Crystal; Space group; System; Method; Remark; Work function [eV]
PtNi5; P4/mmm; (110) surface, 5.5 Å film; optPBE-vdW; -; 5.26
SnCu₂Au₂(100) slab; P4/mbm, no. 127; t_film = 13.8 Å; GGA-PBEsol; -; 4.55
Mg5Pt3; I4/mcm; (101) surface, 9.4 Å film; r2SCAN+SOC; -; 3.68
Sn₂ZnNi₄Y(112̄0) slab; R3̄m, no. 166; t_film = 6.3 Å; HSE; -; 4.32
Zn₂AgPd(110) slab; Fm3̄m, no. 225; t_film = 10.8 Å; GGA-PBEsol; -; 4.68
Sr2Au3Ag; Cm; (010) surface, 4.7 Å film; GGA-PBEsol; -; 3.78
Au₂Pd₆Pt(100) slab; C2/m, no. 12; t_film = 12.5 Å; LDA; -; 5.24
InZn₃; -; (001) slab, about 8 Å thick, with lead in place of the outermost indium; r²SCAN; -; 4.19
ZnAg₂Ca₃(100) slab; Cmmm, no. 65; t_film = 12.8 Å; v2-sregTM; -; 3.02
Bi₂La₃Se; -; (101̄0) slab, approximately 12 Å thick, indexed in the ordered unit cell, with Sb on the outermost Bi sites; LDA; -; 3.32
RhYGe(110) slab; Pnma, no. 62; t_film = 5.4 Å; HSE; doubtful; 3.43
TiHf₅N₅(100) slab; C2/m, no. 12; t_film = 9.4 Å; HSEsol; -; 3.35
Al₃Zr₂(100) slab; Fdd2, no. 43; t_film = 4.8 Å; r²SCAN; -; 3.85
YAg2In; -; (110) film, about 10 Å thick, with Cd for the outermost Ag; GGA-PBEsol; -; 4.10
ZrScTe(101) slab; P4/nmm, no. 129; t_film = 10.9 Å; LDA; -; 3.37
V₂HfB₆(101̄0) slab; P6/mmm, no. 191; t_film = 18.2 Å; mBEEF; -; 5.50